With r²SCAN, we obtain for a (0001) slab of hexagonal Pr2Zn6Ge3 (space group P-62m, #189) (Pr2Zn3 termination above Zn3Ge3) a work function of 3.5 eV.

Calculations on magnesium on the neodymium site in monoclinic NdCuS2 (space group P2_1/c, #14) (growth conditions giving the lowest defect formation energy) with r2SCAN with HSE06 band edges yield a formation energy with Fermi level in mid gap of 0.80 eV.

With r²SCAN, we obtain for a random alloy of Gd3Nb0.5Sb0.5O7 (space group Cmcm) (remark: The cell didn't keep the structure that is given, since the atoms of one kind of site moved 0.18 Å together, so its values are those of a distorted form) a mixing energy of -0.8 meV/atom, an interaction parameter of -0.036 eV per shared site, a net spin moment of 0.00 μB/atom, a density of 7.59 g/cm³ and a volume above Vegard's law of 0.5 %.

Calculations on the complex formed by a hydrogen interstitial defect and silicon on the germanium site in quartz-type germanium dioxide with HSE06 yield a binding energy (positive if they attract) (Fermi level at the host's own trapped hole's level) of -0.05 eV, a binding energy (positive if they attract) (Fermi level at mid-gap) of -0.05 eV and a binding energy (positive if they attract) (between neutral defects) of -0.04 eV.